CdGa4SSb4 [R3m] / WC / average volume per atom: 28.3 Å³/atom
BaMgO8SSe [R3], at a pressure of 5 GPa / HSE06 / average volume per atom: 12.4 Å³/atom
Pt2Ni2AgRu3 [Pmm2] / r2SCAN / average volume per atom: 13.7 Å³/atom
Al2Ru [Cmcm] / AM05 / average volume per atom: 13.7 Å³/atom
AsPS4Sc8 [Amm2] / r2SCAN / average volume per atom: 19.1 Å³/atom
CaHfO6Pb2 [F-43m] / MACE-MPA-0 (machine-learned potential) / average volume per atom: 14.7 Å³/atom
Se6Te2VW3 [P-6m2] / r2SCAN+D3(BJ) / average volume per atom: 21.6 Å³/atom
Hf2SSe5Sn [P3m1], -1% equibiaxial strain in (0001) / HSE06+D3 / average volume per atom: 25.1 Å³/atom
C12H12Br2Cl2AuN2 [P-1] / HSE06+D3(BJ) / average volume per atom: 12.3 Å³/atom
Au2Lu [P6/mmm], +1.2% uniaxial deformation along [0001] / OFR2 / average volume per atom: 20.2 Å³/atom
Al4CdOSb4 [R3m] / r2SCAN / average volume per atom: 26.9 Å³/atom
Co5Ru3 [Pmm2] / MACE-MPA-0 (machine-learned potential) / average volume per atom: 11.9 Å³/atom